First-principles data

| formula | functional | remark | energy relative to the free gas (dissociated and chemisorbed) [eV] |
|---|---|---|---|
| one CH₄ molecule on free-standing graphene with a hexagonal pore made by removing one C6 ring | rev-vdW-DF2 on r²SCAN+rVV10 geometries | r2SCAN+rVV10 missed its lab check on the few such cases measured; one such state, which may not be the lowest | -8.72 |